Calculated properties

With r2SCAN+rVV10, we obtain for the etch step *NbCl4 + *Cl → NbCl5(g) (the Nb is an adatom, and takes Cl from the terrace) on Nb(110) with a terrace Cl coverage of 0.8 nm⁻² (in-plane supercell area: 1.23 nm2) (remark: not checked against measurements) a ΔE_r for forming the separated products of 7.67 eV.

With r2SCAN+rVV10//rev-vdW-DF2, we obtain for the reaction Al(N(CH3)2)(dmap)* → Al(N(CH3)2)* + dmap* on Al-terminated θ-CuAl2(001) (dmap: 1-dimethylamino-2-propoxide) (remark: this method puts whole depositions too far uphill) a reaction energy with each species adsorbed separately of -0.02 eV.